First-principles data

Crystal; Space group; System; Functional; Remark; Result
ScTi2N2(010) slab; Immm, No. 71; 6.2 Å slab; DFT-PBEsol; -; mean density of states in a window of roughly ±0.2 eV centred on EF 0.645 states/eV per atom
HfZr2MoC4(11-20) slab; R3m, No. 160; 4.8 Å slab; r2SCAN+SOC; doubtful; mean density of states in a window of roughly ±0.2 eV centred on EF 0.453 states/eV per atom
TiNb4(110) slab; C2/m, No. 12; 13.0 Å slab; DFT-PBEsol; -; mean density of states in a window of roughly ±0.2 eV centred on EF 1.510 states/eV per atom
TaW4Mo; P21/m; (010) surface, 8.9 Å film; DFT-PBEsol; -; mean density of states in a window of roughly ±0.2 eV centred on EF 0.705 states/eV per atom
WSTe(001) slab; F-43m, No. 216; 15.2 Å slab; SCAN+rVV10; -; mean density of states in a window of roughly ±0.2 eV centred on EF 0.653 states/eV per atom
ScAlGe(100) slab; P4/nmm, No. 129; 11.6 Å slab; HISS; -; mean density of states in a window of roughly ±0.2 eV centred on EF 0.434 states/eV per atom
CaPtGa2(010) slab; Cmcm, No. 63; 15.1 Å slab; WC; -; mean density of states in a window of roughly ±0.2 eV centred on EF 0.527 states/eV per atom
BaAu2BiSb(100) slab; P4/nmm, No. 129; 7.4 Å slab; DFT-PBEsol; -; mean density of states in a window of roughly ±0.2 eV centred on EF 0.398 states/eV per atom
Ru3PtGeSi3; -; thin film exposing the (110) face, approx. thickness 11 Å, Pb instead of the outermost Si; DFT (LDA); doubtful; mean density of states in a window of roughly ±0.2 eV centred on EF 0.392 states/eV per atom
MnCuGa; P6_3/mmc, No. 194; -; DFT (LDA); -; "mean density of states in a window of roughly ±0.2 eV centred on EF 0.662 states/eV per atom; spin polarization near the Fermi level -36.21 %; largest single-site spin moment (m_max) 2.856 Bohr magnetons"
Mo2Zn; -; thin film exposing the (10-10) face, approximately 12 Å thick, {211} in cubic notation; MGGAC; -; mean density of states in a window of roughly ±0.2 eV centred on EF 0.709 states/eV per atom
Au3Ag4; -; thin film exposing the (001) face, approx. thickness 12 Å, Cd instead of the outermost Ag; DFT-PBEsol; -; mean density of states in a window of roughly ±0.2 eV centred on EF 0.291 states/eV per atom
CaScPt2Al(100) slab; I-4m2, No. 119; 12.5 Å slab; vdW-DF-cx; -; mean density of states in a window of roughly ±0.2 eV centred on EF 0.566 states/eV per atom
TaIr2Ga; -; thin film exposing the (100) face, thickness ≈ 8 Å, indexed as {110} in the underlying tetragonal cell, Cd substituted for the outermost Ga; DFT (r2SCAN); doubtful; mean density of states in a window of roughly ±0.2 eV centred on EF 0.699 states/eV per atom
V3CoNi2(110) slab; P4/mmm, No. 123; 7.1 Å slab; DFT (r2SCAN); -; mean density of states in a window of roughly ±0.2 eV centred on EF 1.300 states/eV per atom
PtSi2(001) slab; Pnnm, No. 58; 12.5 Å slab; DFT (r2SCAN); -; mean density of states in a window of roughly ±0.2 eV centred on EF 0.484 states/eV per atom
Zr4TiIn5; P4/mmm, No. 123; -; BEEF-vdW; -; mean density of states in a window of roughly ±0.2 eV centred on EF 0.727 states/eV per atom
ZrRuPdGa; I-4m2; (100) surface, 6.3 Å film; v2-sregTM; -; mean density of states in a window of roughly ±0.2 eV centred on EF 0.794 states/eV per atom
TiGa2(001) slab; I4_1/amd, No. 141; 18.1 Å slab; OFR2; -; mean density of states in a window of roughly ±0.2 eV centred on EF 0.398 states/eV per atom
Si4C(110) slab; I4_1/amd, No. 141; 9.9 Å slab; hybrid DFT (HSE06); -; mean density of states in a window of roughly ±0.2 eV centred on EF 0.163 states/eV per atom
BaIn3Bi(100) slab; I4mm, No. 107; 4.9 Å slab; HISS; doubtful: the cells may differ in a second way, such as a distortion that only some of them made, so their differences needn't come from the stated change; mean density of states in a window of roughly ±0.2 eV centred on EF 0.303 states/eV per atom
MnCo4Ge6(001) slab; I-42m, No. 121; 8.5 Å slab; HISS; -; "mean density of states in a window of roughly ±0.2 eV centred on EF 0.221 states/eV per atom; spin polarization near the Fermi level 40.67 %; largest single-site spin moment (m_max) 4.550 Bohr magnetons"
Mg4CuZn; -; thin film exposing the (100) face, approx. thickness 13 Å, In instead of the outermost Mg; DFT (LDA); -; mean density of states in a window of roughly ±0.2 eV centred on EF 0.370 states/eV per atom
AlB2P2As; -; thin film exposing the (100) face, approximately 9 Å thick, indexed in the ordered unit cell, with Sb on the outermost As sites; hybrid DFT (HSE06); -; mean density of states in a window of roughly ±0.2 eV centred on EF 0.095 states/eV per atom